Calculated properties

monoclinic ZrO2 (P21/c), Ir on Zr's site, charge +2, spin 3/2, about C1 symmetry, nucleus: Zr with 7 O at 2.03 to 2.42 Å, 3.4 Å from the atom with the most spin
functional: DD-PBE0 on HSE06 geometries
remark: hardly checked against measurements for such a metal; the isotropic part is numerically unsure by about 3 MHz; the isotropic part lacks core polarization
isotropic ⁹¹Zr hyperfine coupling a: -4.57 MHz

HZO (HfZrO4) (Pc), N–Ta defect pair (N_O–Ta_Hf), polar orthorhombic phase, Hf and Zr in alternate (001) planes, charge -1, spin 1/2, on the O site with 2 Hf and 2 Zr at a mean 2.19 Å, about C1 symmetry, nucleus: Zr with 6 O at 2.07 to 2.28 Å and 1 N at 2.09 Å, 3.42 Å from the atom with the most spin
functional: PBEsol on HSE06 geometries
remark: hardly checked against measurements for such a metal; the isotropic part is numerically unsure by about 3 MHz; the isotropic part lacks core polarization
isotropic ⁹¹Zr hyperfine coupling a: -3.73 MHz